Simulation summary

With r2SCAN, we obtain for an O atom (bonded to 1 Ga and 2 Zn; 3.91 Å from the defect) at interstitial H (charge +1; as a hydroxyl; nearest metals Zn at 2.4 Å, Zn at 2.4 Å, Zn at 2.4 Å, Ga at 2.4 Å and In at 2.7 Å) in amorphous InGaZnO4 with a low mass density of 5.53 g cm⁻³ (remark: such values missed their lab check; a learned potential made the glass) a quadrupole coupling C_Q of ¹⁷O of 5.34 MHz and a field-gradient asymmetry η of 0.40.

With rev-vdW-DF2//r²SCAN+rVV10, we obtain for the reaction F* + BuSH → SBu* + HF (BuSH = butanethiol) on amorphous HfO2 surface with 6.7 F atoms per nm² (in-plane cell area 1.19 nm²) (remark: r2SCAN+rVV10 missed its lab check on barriers; one patch of a glass that a learned potential made; the slab has a lower form) a transition-state energy (relative to the separated reactants) of 0.29 eV.

With RPBE, we obtain for Si substituting for Ni at the coincidence interface of Si-terminated NiSi2(111) with Si-terminated 3C-SiC(111) (one antisite atom per 1.13 nm², matched at 9:13 surface cells, rotated by 13.9°, SiC strained by 2.9% and 2.9%) (remark: the same calculation in r2SCAN missed its lab check; an idealized interface, with no sites tried inside the SiC; the conductor would break within itself first; includes a transfer of charge that parted faces wouldn't have) a Rice-Wang change in the work of separation per antisite atom (negative if embrittling) (antisite atom on the SiC fracture surface) of -1.13 eV.

With r²SCAN+rVV10, we obtain for the removal of one surface atom as AlF3(g) on OH-terminated a-Al2O3 (rearranged) after substitution of F for 5.4 OH per nm² (1.11 nm² slab cell) (remark: not checked against measurements; a rebuilt layer, which a real surface needn't reach; an upper bound; one patch of a glass that a learned potential made) a removal energy (at the easiest site found, with any ligands taken from the surface) of 4.05 eV.

With DD-PBE0 on HSE06 geometries, we obtain for substitutional Ge on the Si site neighboring substitutional C on the O site in low quartz (SiO2) (charge 0, spin 1, about C1 symmetry, nucleus: Ge with 3 O at 1.73 to 1.74 Å and 1 C at 1.85 Å, part of the defect, 1.85 Å from the atom with the most spin) a quadrupole coupling eQVzz/h of ⁷³Ge of 40.3 MHz and a net spin on the atom (in its Voronoi cell) of 0.034 electrons.

With r²SCAN ΔSCF on r²SCAN+rVV10 geometries, we obtain for an F atom (bonded to Mo, and to 2 Mo of the surface; one of 2 alike) of intact adsorbed MoF6 on Mo(110), with half a layer of O in threefold hollows (2×1) (coverage 0.89 per nm²) (remark: its lab check passed, but had no case like this; partly dissociated, with a bond stretched by over 18%; at best metastable, as a reacted form is lower; a bond of the surface opens) a core-level F 1s binding energy (from the Fermi level, calibrated to one measured line) of 684.61 eV.

Calculations on an N atom (bonded to H and 2 C) of intact adsorbed pyrrole on bare Si(100) slab with p(2×2) dimer buckling (surface coverage 0.85 nm⁻²) with r²SCAN on r²SCAN+rVV10 geometries yield a Bader charge of N (ground state) of -1.08 e, a Bader charge of N (with the core hole, counting its charge) of -1.14 e and an adsorbate's gain of Bader electrons with the core hole (which overstates the charge transfer) of 0.50.

Calculations on TiBe (Pm-3m) (r2SCAN structure) with LAK + Boltzmann transport with a constant relaxation time (remark: the same calculation in r2SCAN missed its lab check on Hall coefficients for a constant mean free path) yield an ordinary weak-field Hall coefficient at 295 K (negative if electron-like) of 7.95 ×10⁻¹⁰ m³/C.

Calculations on the reaction Ru(dmbd)(CO)3* → Ru(CH3C(CH)C(CH2)CH3)(CO)3* + H* on Ru(0001) precovered with 7.5 NH per nm² (1.59 nm² cell, dmbd: 2,3-dimethylbutadiene) with rev-vdW-DF2 yield a C-H distance in the transition state (breaking bond) of 1.56 Å, a magnitude of the transition state's imaginary frequency (rigid slab) of 939 cm-1, a net Bader charge on the adsorbate in the transition state of -1.22 e and a zero-point correction to the forward barrier of -0.20 eV.

With r2SCAN, we obtain for an In atom (bonded to 5 O; 2.42 Å from the defect) at an O vacancy (charge +2; the missing O was bonded to 3 In and 1 Zn; nearest metals In at 2.4 Å, In at 2.4 Å, In at 2.4 Å, Zn at 2.9 Å and In at 3.2 Å) in amorphous In-Ga-Zn oxide (In:Ga:Zn = 3:1:2) (remark: not checked against measurements; a learned potential made the glass; without the cell's charged background, about 0.2 eV higher per unit of positive charge; with the core hole its sign may differ) an initial-state In 1s binding-energy shift (relative to its element's mean in the defect-free film) of 0.56 eV and an initial-state In 1s binding-energy shift (relative to the same atom without the defect) of 0.36 eV.

Calculations on boron-doped wurtzite AlN (6.25% of cation sites) (zero external stress, single Al45B3N48 SQS cell, concerted ferroelectric switching via layered hexagonal geometry) with r²SCAN+rVV10 (remark: this method missed its lab check; real films switch at far lower fields) yield an intrinsic coercive field from the path's steepest slope (forward) of 33.5 MV/cm and an intrinsic coercive field from the path's steepest slope (backward) of 33.6 MV/cm.

With HISS, we obtain for H interstitial defect in amorphous In2O3 (structure 5, 180 atoms per cell, EF = EC, μ = ½E(H2)) (remark: a learned potential made the glass; the activation energy is too high, to judge by measurements) a lowest formation energy plus long-range migration barrier (charge +1) of 0.07 eV.

With transition-state theory on optB88-vdW//r²SCAN+rVV10, we obtain for the reaction Mo(C6H6)2 → C12H11Mo* + H* (by C-H scission) at a full inhibitor layer of bis(dimethylamino)dimethylsilane (bound by SiMe2(NMe2)2 → SiC4H12N* + C2H6N*; 1.3 per nm²) on bare W(110) (1.48 nm² cell, gas at 10 Pa) (remark: not checked against measurements; a structure isn't fully relaxed; assumes that the H is carried off; the inhibitors move aside, over an unknown barrier; with estimated vibrations) a log10 of the net rate per site in s⁻¹, ignoring competing reactions (150 °C) of -3.5, a log10 of the net rate per site in s⁻¹, ignoring competing reactions (250 °C) of -2.9 and a log10 of the net rate per site in s⁻¹, ignoring competing reactions (350 °C) of -2.5.

Calculations on an O atom (bonded to 1 Ga and 2 Zn; 4.00 Å from the defect) at an O vacancy (charge +2; the missing O was bonded to 3 In; nearest metals In at 2.2 Å, In at 2.9 Å, In at 3.0 Å, Zn at 3.1 Å and Ga at 3.6 Å) in amorphous In-Ga-Zn oxide (In:Ga:Zn = 2:1:2) with r2SCAN (remark: such values missed their lab check; a learned potential made the glass) yield a quadrupole coupling C_Q of ¹⁷O of 4.89 MHz and a field-gradient asymmetry η of 0.26.

With RPBE on rescaled r²SCAN geometries, we obtain for a freestanding 1.73-nm-thick (100)-oriented thin film of Ir (Fm-3m) (number of atomic layers N = 9) a density of states at the Fermi level of 0.972 states/(eV atom).

With RPBE ΔSCF on r²SCAN+rVV10 geometries, we obtain for a surface Co atom (bonded to 9 Co, and to W of the adsorbate; 0.1 Å above the adsorbate-free surface's top heavy atom) beside reacted W(CO)6 (split into C5O5W (on Co) and CO (on Co)) on bare Co(0001) slab (surface coverage 1.19 nm⁻²) (remark: its lab check passed, but had no case like this; other products may be lower; about the mean of a spin-split line) a core-level Co 2p3/2 binding-energy shift (relative to the substrate's own line) of -0.17 eV.

Calculations on an O atom (in Cl2MoO2; bonded to Mo, and to Al and 2 Ru of the surface) of reacted MoO2Cl2 (split into Cl2MoO (on Al and Ru) and O (on Al and Ru)) on clean RuAl(110) surface (surface coverage 1.00 nm⁻²) with r²SCAN+rVV10 (remark: other products may be lower) yield a bond length O-Mo of 2.21 Å, a bond length O-Al (to the surface) of 1.80 Å, a shortest bond length O-Ru (to the surface) of 2.08 Å, a longest bond length O-Ru (to the surface) of 2.23 Å and a height above the adsorbate-free surface's top heavy atom of 1.2 Å.

Calculations on aqueous [SbCl5]²⁻ (square pyramidal, singlet) with ωB97M-V/SMD//B3LYP-D4 with 12 explicit outer waters yield a total intrinsic atomic orbital charge on the outer waters of -0.39 e.

With r²SCAN+rVV10, we obtain for a slab model of the monoclinic ZrO2 (101) surface (P21/c, free-standing, 7 cation layers) (no adsorbates) (remark: not checked against measurements) a mean cation Bader charge in cation layer 1 (counted from the surface, mean of both faces) of 2.57 e, a mean cation Bader charge in cation layer 2 (counted from the surface, mean of both faces) of 2.66 e, a mean cation Bader charge in cation layer 3 (counted from the surface, mean of both faces) of 2.67 e and a mean cation Bader charge in cation layer 4 (counted from the surface, mean of both faces) of 2.67 e.

Calculations on an In atom (bonded to 5 O; 2.83 Å from the defect) at an O vacancy (charge 0; the missing O was bonded to 3 In; nearest metals In at 1.8 Å, In at 2.2 Å, In at 2.3 Å, In at 2.8 Å and Ga at 3.8 Å) in amorphous In-Ga oxide (In:Ga = 3:1) with LAK on r²SCAN geometries (remark: such values missed their lab check, which had only other elements; a learned potential made the glass; the sign means little, as η is near 1) yield a quadrupole coupling C_Q of ¹¹⁵In of 69 MHz.

With r²SCAN-D4//ωB97X-D3(BJ), we obtain for the capture of a free electron by vapor-phase ZrF2(OH)2 with dissociation to ZrF2(OH)⁻ + OH (remark: not checked against measurements) a thermochemical threshold energy at 0 K of 4.76 eV.

Calculations on a surface Ti atom (bonded to 6 O; 1.1 Å below the surface's top heavy atom; one of 6 alike) of pristine rutile TiO2(110) with PBEsol ΔSCF on r²SCAN+rVV10 geometries (remark: less sure for a transition metal in a compound) yield a core-level Ti 2p3/2 binding-energy shift (relative to the substrate's own line) of -0.48 eV.

With r²SCAN-D4/SMD//B3LYP-D4 with no outer waters and a literature proton hydration energy, we obtain for H⁺ dissociation from aqueous [GeF4(OH)(H2O)]⁻ to form [GeF4(OH)2]²⁻ (remark: the same calculation in ωB97M-V/SMD missed its lab check; the method's mean absolute error on like measurements is 4.0 log units) a pKa at 25 °C of 7.5.

With r2SCAN, we obtain for Mg solute at the CSL-matched Cu(111)‖Ru(0001) interface (1 solute per 0.72 nm², 13:12 surface unit cell match, twist angle 16.1°, Ru strain -2.7% and -2.7%) (remark: this method missed its lab check; an idealized interface, with no sites tried inside the Ru; the conductor would break within itself first) a Rice-Wang change in the work of separation per solute atom (negative if embrittling) (solute on the Cu fracture surface) of -0.38 eV and a change in the work of separation per area (solute on the Cu fracture surface) of -0.08 J/m².

Calculations on wz-Al0.67Sc0.33N:Ca,Hf with 8.33% Ca and 8.33% Hf as percentages of all cation sites (no applied stress, one SQS realization with cell contents Al24Sc16Hf4Ca4N48, uniformly poled (one domain)) with PBEsol (remark: not checked against measurements) yield an elastic constant C11 of 256 GPa, an elastic constant C12 of 154 GPa, an elastic constant C13 of 132 GPa, an elastic constant C33 of 118 GPa and an elastic constant C44 of 100 GPa.

With LAK + Landauer transport, we obtain for the Σ13 (510)[001] symmetric tilt grain boundary in bcc Nb (remark: the same calculation in r2SCAN missed its lab check) a specific resistance of 0.455 fΩ m², a mean electron reflection probability of 46.5 % and a Landauer conductance per area of 1.021 ×10¹⁵ S/m².

With RPBE on r²SCAN geometries, we obtain for Si diffusion via vacancies in Ti3SiC2 (P6_3/mmc) (diffusion of a constituent element) (remark: not checked against measurements; activation energies built on it missed their lab check) a migration barrier (within the (001) plane) of 0.66 eV.

With CCSD(T)//PBE0-D3(BJ), we obtain for the gas-phase reaction In(dmamp) → In + dmamp (dmamp: 1-dimethylamino-2-methyl-2-propoxo) (remark: not checked against measurements; spin-orbit coupling is treated only roughly; the program warned about an electronic state) a bond dissociation enthalpy at 298 K of 383.7 kJ/mol.

Calculations on the gas-phase dissociation CoClBr⁻ → CoBr⁻ + Cl with ωB97M-V//ωB97X-D3(BJ) (remark: not checked against measurements; a ground state's spin is unsure) yield a dissociation energy at 0 K of 5.33 eV.